Crystal & System & Functional & ¹⁴N quadrupole coupling constant e²qQ/h [MHz] & net unpaired spin inside the atomic Voronoi polyhedron [electrons] \\
\hline
AlN & gallium-yttrium pair (Ga$_{Al}$–Y$_{Al}$), charge +1, spin 1/2, about C1 symmetry, nucleus: N with 4 Al at 1.85 to 1.91 Å, 2.79 Å from the atom with the most spin & r²SCAN on HSE06 geometries & 0.22 & 0.071 \\
h-BN & silicon-vacancy pair (Si$_{B}$–V$_{B}$), at the measured lattice, charge -3, spin 1/2, about C1 symmetry, nucleus: N with 2 B at 1.44 to 1.57 Å and 1 Si at 1.69 Å, part of the defect, 1.69 Å from the atom with the most spin & r²SCAN on HSE06 geometries & -3.26 & 0.075 \\